First-principles data

crystal  symmetry  experiment  method  result
zircon thorium germanate  -  density 7.16 g/cm³ (zircon (β), X-ray density)  r²SCAN  convex hull distance ΔE_hull 0.0 meV atom⁻¹; cohesive energy (E_coh) 6.55 eV/atom; density ρ 7.09 g/cc; energy of formation including the spin-orbit interaction -3.016 eV/atom
Ca10 O25 V6  P-6, hexagonal  -  r²SCAN  convex hull distance ΔE_hull 0.0 meV atom⁻¹; cohesive energy (E_coh) 6.02 eV/atom; density ρ 3.13 g/cc